Calculated properties

We ran r2SCAN on YSc₂Ru (space group Cmcm) and found that its ⟨q_Bader⟩(Y) is 1.18 e, its ⟨q_Bader⟩(Sc) is 0.96 e and its ⟨q_Bader⟩(Ru) is -3.11 e.
We ran r²SCAN+rVV10 on Li₃TeI (space group P2₁/m) and found that its ⟨q_Bader⟩(Li) is 0.88 e, its ⟨q_Bader⟩(Te) is -1.73 e and its ⟨q_Bader⟩(I) is -0.92 e.